First-principles data

We ran DFT-PBEsol on monoclinic SnHfSiO₆ [P2] (remark: doubtful: the cell and its end members may not have kept one structure) and found that its energy relative to the composition-weighted average of SnSi₂O₆ and SnHf₂O₆ in their C222 forms is -2.212 meV/atom.